According to SCAN+rVV10, a neutral B interstitial in BaNi4Au8 in I4/mmm (26-atom cell, from the pure elements) (remark: doubtful: it includes the strain energy of another functional's geometry) has a formation enthalpy of 0.46 eV.

At the DFT (LDA) level, the hexagonal NaGeP (11-20) surface in #186 (5.4 Å thick film) shows an electron affinity of 3.07 eV.

At the DFT-HSE06 level, the tetragonal Co4Pt5Cu (101) surface in #123 (10.6 Å thick film) shows a calculated bandgap energy of 0.00 eV.

According to HISS, the (111) surface of Cs2UBr6 in Fm-3m (12.7 Å film) (remark: doubtful) has a calculated bandgap energy of 4.41 eV.

At the DFT-PBEsol level, aluminum-site cadmium in tetragonal La2Ir4AlSn3 in #115 (substitution level 1/4) shows a substitution energy E_sub of 1.16 eV.

According to rVV10, a nanosheet of monoclinic ZrSe2I2 in #12 (1L) has a calculated bandgap energy of 1.35 eV.

At the DFT-r2SCAN level, nickel-site lithium in orthorhombic HfRuNiZn in #47 (substitution level 1/8) shows an a-axis length of 3.394 Å, a cell parameter along the b axis of 4.059 Å, a unit-cell parameter c of 4.173 Å, an average of the 12 shortest interatomic distances from the doping site of 2.775 Å and a volume change per atom of 0.700 %.

At the DFT-r2SCAN level, Hf2Ta6Si3Ge in C2 shows a density of states N(E) averaged over approximately E_F ± 0.4 eV of 0.519 states/eV per atom and a mixing enthalpy with respect to Fmm2 HfTa3Si2 and Fmm2 HfTa3Ge2 of 0.636 meV per atom.